1. GeSi₂N₄(010) surface in P2₁/m, 7.4 Å thick: PET-OMat-S+D3(BJ) (machine-learned potential) surface energy 2.78 J/m²
2. Mo₂S₃Se in P3̄m1, phosphorus incorporated on the sulfur sublattice (P_S) (site 1 of 3), 1 of 18 replaced: PBE+D3(BJ) lattice constant a 3.184 Å, lattice constant c 24.27 Å, mean distance from the doped site to its 3 nearest neighbours 2.408 Å, change in volume per atom -0.612 %
3. TiMo₂ReS₈ in Pmm2, selenium incorporated on the sulfur sublattice (Se_S) (next to 2 Mo and 1 Ti), 1 of 16 replaced: r²SCAN+SOC density of states within about 0.4 eV of the Fermi level 0.394 states/eV per atom
4. Mg2Bi in Amm2, (010) surface, 3.5 Å film: PBEsol surface energy 0.47 J/m²
5. Hf₂TiS₆ in C2/m, ultrathin sheet, 2-layer-thick film: PBE+D3(BJ) theoretical smallest direct gap 0.513 eV
6. TaMo in Cmmm, (100) surface, 8.0 Å film: PBE density of states within about 0.2 eV of the Fermi level 1.103 states/eV per atom
7. YCoGa₅ in P4/mmm, neutral vacancy on the cobalt sublattice (V_Co), 28 atoms per supercell, pure elements as reference: PET-OMat-S (machine-learned potential) defect formation energy 1.61 eV
8. SnGe₃Se₂Te₂ in R3m, neutral vacancy on the selenium sublattice (V_Se) (next to 3 Ge and 3 Sn), 32 atoms per supercell, pure elements as reference: MACE-MPA-0 (machine-learned potential) (remark: doubtful: it includes the strain energy of another functional's geometry) defect formation energy 1.64 eV
9. FeIrAl2 in Fm-3m, Zn substituting for Al, 25% Zn: PBE density of states within about 0.4 eV of the Fermi level 0.791 states/eV per atom, spin polarisation near the Fermi level -67.20 %, net spin moment of the cell 1.953 μB, largest spin moment on one atom 0.990 μB
10. Nb₆BiSb in Pm3̄, cadmium incorporated on the antimony sublattice (Cd_Sb), 1 of 4 replaced: PBEsol substitution energy 2.40 eV
11. In₃AsSb₂(100) surface in Imm2, 6.9 Å thick: PET-OMat-S (machine-learned potential) surface energy 0.39 J/m²
12. TiVO₄(100) surface in Cmmm, 9.6 Å thick: SevenNet-l3i5 (machine-learned potential) surface energy 0.69 J/m²
13. Ti4CN3 in P4/mmm, O substituting for N (site 2 of 2), 1 in 12: PBE substitution energy -1.81 eV
14. monoclinic BaBiO₃ in C2/m: revTPSS density of states within about 0.4 eV of the Fermi level 0.049 states/eV per atom
15. Ag(0001) surface in R3̄m, 14.0 Å thick: PBE density of states within about 0.2 eV of the Fermi level 0.297 states/eV per atom
16. HfWCo2Si2 in Pmc21: AM05 density of states within about 0.4 eV of the Fermi level 0.529 states/eV per atom
17. RhPt in R-3m, neutral Pt-on-Rh antisite, 32-atom cell, Pt-rich: PBEsol defect formation energy -0.04 eV
18. ScHfCu2 in P4/mmm, (110) surface, 11.3 Å film: PBEsol mean distance to the nearest neighbour 2.667 Å, distance between the film's outermost nuclei 9.324 Å, shortest distance between two atoms 2.621 Å
19. Ga₄Se₃S₃ in P1: GLLB-SC mean electron mass 0.22 electron masses
20. NbWReS₆, ultrathin sheet: LDA electron affinity 4.71 eV
21. GaSb(110) surface, 13.0 Å thick: MACE-MPA-0 (machine-learned potential) surface energy 0.43 J/m²
22. Nb3CN2 in Immm, (010) surface, 8.8 Å film: PBEsol density of states within about 0.2 eV of the Fermi level 0.468 states/eV per atom
23. Ti3CN2 in C2/m: LDA (remark: doubtful: it includes the strain energy of another functional's geometry) energy of formation -1.84 eV per atom
24. HfTaC₂(110) surface in P4/mmm, 4.6 Å thick: BLYP density of states within about 0.2 eV of the Fermi level 0.283 states/eV per atom